formula	space group	case	functional	remark	DOS within ~0.2 eV of E_F [states/eV per atom]
(100) Ag2In3Sn2 surface	C2/m, monoclinic	8.3 Å thin film	LDA	doubtful	0.395
(11-20) θ-tantalum nitride surface	P-6m2, hexagonal	5.9 Å thin film	PBEsol	-	0.561